Calculated properties

Within MS0, Rh₄Ni(001) surface (Immm) (13.2-Å-thick slab) is found to have a density of states within about 0.2 eV of the Fermi energy of 1.551 states/eV per atom.